DFT results

We ran DFT (r2SCAN) on ordered Ge0.125Si0.875 [P-4m2, No. 115] and found that its theoretical band gap is 0.73 eV. We ran hybrid DFT (HSE06) on CaPbO2S [P4mm] (remark: doubtful) and found that its theoretical band gap is 0.38 eV.